Within optB88-vdW//rev-vdW-DF2, the reaction MoI* + H* → Mo* + HI* on Mo/Si-terminated tetragonal MoSi2(110) (remark: this method puts whole depositions too far uphill) is found to have a ΔE of reaction with adsorbates at infinite separation of 1.78 eV.
Within r2SCAN+rVV10//rev-vdW-DF2, the reaction Al(C2H5)3F* → Al(C2H5)2F* + C2H5* on Al-terminated D0₂₃-ZrAl3(110) (remark: this method puts whole depositions too far uphill) is found to have a ΔE of reaction with adsorbates at infinite separation of -0.47 eV.
The etch step (*N)SiF3 + Cl(g) → *N• + SiClF3(g) (Cl• breaking the last Si-N back bond, from the Si side; once the site has reacted with 2 HF) on amorphous Si3N4 with 4.3 F and 4.3 NH per nm² (initial bond lengths at one Si site: Si–F 1.57, 1.58, 1.58 Å, Si–N 1.67 Å, cell area 1.16 nm²) was studied in RPBE//r2SCAN+rVV10 (remark: not checked against measurements; its edge-sharing tetrahedra may be unusually reactive; one patch of a glass that a learned potential made; one site of one small amorphous model; the surface is metastable, as it has a lower form; without the halogen atom's spin-orbit coupling), where its ΔE_rxn (separated reactants → separated products) equals -0.21 eV.
the decomposition of surface-bound CH3OH to surface-bound CH2OH and H on Ir(111) with 2.9 coadsorbed PF3 per nm² (1.03 nm² surface supercell) was studied in RPBE//rev-vdW-DF2 (remark: not checked against measurements), where its ΔE of reaction with adsorbates at infinite separation equals 0.01 eV.
Within HSE06-D3(BJ)//r2SCAN+rVV10, the reaction SiHCl* → SiCl* + H* (decomposition of an adsorbed fragment; the group's H moves to a surface Ge atom that is bonded to its site) bridging neighbouring atoms of two dimers in one row (Ge and Ge) on otherwise bare Si(001)-2×1 with a single-atomic-layer Ge termination (surface cell area 2.36 nm²) (remark: not checked against measurements; the reference surface relaxed to a lower form) is found to have an E_rxn of 0.21 eV and a reaction energy to the product, at the best site found of -0.20 eV.
Within r2SCAN+rVV10//rev-vdW-DF2, WCl6(a) + AlH3(a) → WCl5(a) + AlH3Cl(a) on a W(110) surface (remark: this method puts whole depositions too far uphill) is found to have a ΔE of reaction with adsorbates at infinite separation of -4.09 eV.
Within HSE06-D3(BJ)//r2SCAN+rVV10, the etch step *NH + HBr(g) → Br (held as an anion, near the surface but with no covalent bond to it) + *NH-H (HBr splitting its H-Br bond) on (10-10)-oriented AlN with one Al–OH bond per surface Al and one N–H bond per surface N (0.93 nm² supercell) (remark: not checked against measurements; other bonds change too; the surface is metastable, as it has a lower form) is found to have an energy change on forming the product from the separated reactants of -1.01 eV.
Within r2SCAN+rVV10//rev-vdW-DF2, the surface reaction cyclo[C(CH3)(SiI)CHCHCHCH](ads) → cyclo[C(CH3)(Si)CHCHCHCH](ads) + I(ads) on ScSi(010) with Sc/Si termination (cell with c < a < b) (remark: not checked against measurements) is found to have a ΔE of reaction with adsorbates at infinite separation of -2.71 eV.
Within optB88-vdW//rev-vdW-DF2, the reaction Ti(HN(CH3)2)(N(CH3)2)Cp(NH)* → Ti(N(CH3)2)Cp(NH)* + HN(CH3)2* on N/Ti-terminated TiN(100) (remark: this method puts whole depositions too far uphill) is found to have a ΔE of reaction with adsorbates at infinite separation of -1.46 eV.
the reaction Cu(Me-amd)* + H* → Cu* + HMe-amd* on Al/Cu-terminated θ-CuAl2(101) (HMe-amd: N,N'-dimethylacetamidine, Me-amd: N,N'-dimethylacetamidinate) was studied in rev-vdW-DF2 (remark: this method puts whole depositions too far uphill), where its ΔE of reaction with adsorbates at infinite separation equals 0.56 eV.
Within RPBE//rev-vdW-DF2, the reaction H2* + Cl* → HCl* + H* on Si-terminated Mo5Si3(110) (remark: not checked against measurements) is found to have a ΔE of reaction with adsorbates at infinite separation of 0.73 eV.
Within RPBE//r2SCAN+rVV10, the reaction O-TaCl4* + H2O → O-TaCl3(OH)* + HCl (co-reactant's ligand exchange; following O-H* + TaCl5 → O-TaCl4* + HCl; the grafted Ta is bonded to two O of the surface) on hydroxylated monoclinic HfO2(-111), with 2.3 terminal OH and 2.3 bridging OH per nm² (1.31 nm² cell) (remark: not checked against measurements; the reference surface relaxed to a lower form; the surface rearranged as it relaxed) is found to have a ΔE_rxn (separated reactants → separated products) of 0.03 eV and an energy of the separated products relative to the separated reactants for the best site identified of -0.37 eV.
Within optB88-vdW//rev-vdW-DF2, the reaction HCHO* → HCO* + H* on Rh(111) precovered with 9.9 CO per nm² (1.01 nm² cell) (remark: not checked against measurements) is found to have a ΔE of reaction with adsorbates at infinite separation of -0.15 eV.
Within r2SCAN+rVV10//rev-vdW-DF2, the reaction Al(N(CH3)2)(Me-amd)* → Al(Me-amd)* + N(CH3)2* on Al-terminated Ni2Al3(10-11) (Me-amd: N,N'-dimethylacetamidinate) (remark: this method puts whole depositions too far uphill) is found to have a ΔE of reaction with adsorbates at infinite separation of -0.26 eV.
The reaction Si-O + H2S → Si-SH + H-O of one molecule with one Si-O bond in fluorosilicate glass (SiOF) with 7% F (modelled as Si36F8O68) (at one 1.59 Å bond picked as typical, with the attacked Si bonded to 1 F and 3 O, and the leaving O to 2 Si at an angle of 153° to the bond) was studied in PBE0-D3(BJ) on r2SCAN+rVV10 geometries (remark: the same calculation in r2SCAN+rVV10 missed its lab check on reaction energies; the glass is a bond-switching model; the attacked bond doesn't fully break), where its reaction energy ΔE referenced to the isolated molecule and the bare glass, negative if favorable equals 1.33 eV.
the elementary step Hf(NH3)Br* → Hf(NH3)* + Br* at the Hf/N-terminated (100) surface of HfN was studied in RPBE//rev-vdW-DF2 (remark: this method puts whole depositions too far uphill), where its ΔE of reaction with adsorbates at infinite separation equals 0.48 eV.
Within r2SCAN+rVV10, the etch step (*N)(*O)2Si(NH2) + HF(g) → (*N)(*O)2SiF + NH3(g) (HF replacing NH2) on amorphous Si2N2O with 1.7 NH2, 3.4 OH and 3.4 NH per nm² (at the Si that starts bonded to O at 1.63, O at 1.64, N at 1.71 and N at 1.72 Å, whose 1.71 Å bond breaks, 1.18 nm² cell) (remark: not checked against measurements; its edge-sharing tetrahedra may be unusually reactive; one patch of a glass that a learned potential made; one site of one small amorphous model; the surface is metastable, as it has a lower form) is found to have a ΔE (separated reactants → separated products) of -0.92 eV, a final-state energy relative to the separated reactants (products still adsorbed) of -1.46 eV and a desorption energy E_des of the volatile product of 0.54 eV.
Within optB88-vdW//rev-vdW-DF2, the reaction Ru(Me-amd)2* + H* → Ru(Me-amd)* + HMe-amd* on Al/Ru-terminated RuAl(110) (HMe-amd: N,N'-dimethylacetamidine, Me-amd: N,N'-dimethylacetamidinate) (remark: this method puts whole depositions too far uphill) is found to have a ΔE of reaction with adsorbates at infinite separation of 0.81 eV.
the reaction ZrF4* → ZrF3* + F* on Si-terminated ZrSi2(021) (axes c < a < b) was studied in r2SCAN+rVV10//rev-vdW-DF2 (remark: this method puts whole depositions too far uphill), where its ΔE of reaction with adsorbates at infinite separation equals -0.24 eV.
the reaction AlH2* + CuI* → AlH2I* + Cu* on Al/Cu-terminated η2-CuAl(001) (axes b < c < a) was studied in r2SCAN+rVV10//rev-vdW-DF2 (remark: this method puts whole depositions too far uphill), where its ΔE of reaction with adsorbates at infinite separation equals 0.54 eV.
The reaction Si-Si + NH3 → Si-NH2 + H-Si of one molecule with one Si-Si bond in amorphous SiOₓ with x = 1.75 (modelled as Si40O70) (at one 2.35 Å bond picked as typical, with the attacked Si bonded to 3 O and 1 Si, and the leaving Si to 3 O and 1 Si at angles of 102°, 103° and 132° to the bond) was studied in r2SCAN+rVV10 (remark: this method missed its lab check on reaction energies; the glass is a bond-switching model; other bonds change too), where its reaction energy ΔE referenced to the isolated molecule and the bare glass, negative if favorable equals 0.03 eV.
the elementary step CH3CH(CH)N* → CH3C(CH)N* + H* at the Co/Si-terminated (110) surface of CoSi2 was studied in optB88-vdW//rev-vdW-DF2 (remark: not checked against measurements), where its ΔE of reaction with adsorbates at infinite separation equals 0.06 eV.
The reaction O-Pd(acac)* + N2H4 → O-Pd(NHNH2)* + Hacac (co-reactant's ligand exchange; following O-H* + Pd(acac)2 → O-Pd(acac)* + Hacac; the grafted Pd is bonded to one O and one OH of the surface) on α-cristobalite SiO2(101) with 4.9 single silanols per nm² (1.63 nm² cell) was studied in HSE06-D3(BJ)//r2SCAN+rVV10 (remark: not checked against measurements), where its energy of the separated products relative to the separated reactants for the best site identified equals 0.23 eV and its energy change on going from infinitely separated reactants to surface-bound products, before any desorb equals -0.11 eV.
Within rev-vdW-DF2//r2SCAN+rVV10, the reaction AlMe2* → AlMe* + Me* (further dissociation; following AlMe3 → AlMe2* + Me*; the grafted Al is bonded to two Si of the surface) on bare silicon (100) surface with p(2×2) buckled dimers (1.18 nm² surface cell) (remark: not checked against measurements) is found to have an energy change of the reaction of -0.72 eV and a reaction energy (to the product, at the best site found) of -1.12 eV.